DFT results

Formula	Symmetry	System	Theory	Remark	Result
magnesium chromium molybdenum oxide (MgCrMoO$_{6}$)	No. 8	-	r²SCAN-L	-	N(E) within ~0.2 eV of E$_{F}$ 0.293 states/eV per atom; spin polarisation in the vicinity of the Fermi level 99.97 %; largest atomic spin magnetic moment 1.536 μB
AlAsPSb	No. 160	-	HSE06	-	N(E) within ~0.2 eV of E$_{F}$ 0.247 states/eV per atom; mean Fermi velocity ⟨v$_{F}$⟩ 12.39 10⁵ m/s
Ir-Fe compound IrFe$_{8}$	No. 139	-	r2SCAN	doubtful: it relaxed to a cell whose proportions differ from the given one's by over 8%	N(E) within ~0.2 eV of E$_{F}$ 0.680 states/eV per atom; spin polarisation in the vicinity of the Fermi level -55.35 %; largest atomic spin magnetic moment 2.944 μB
AlAs$_{2}$In$_{4}$N$_{3}$	No. 8	under uniaxial strain of +1% in the [010] direction	LDA	-	N(E) within ~0.2 eV of E$_{F}$ 0.075 states/eV per atom